Computed values

Ti4CN3 (Pm-3m) / PBEsol / logarithmic mean energy of the phonons that couple: 38.6 meV / London penetration depth without defects: 37 nm / coherence length without defects: 165 nm / spread of the superconducting gap over the Fermi surface: 54 % / product of λ and the phonons' mean square energy: 1160 meV²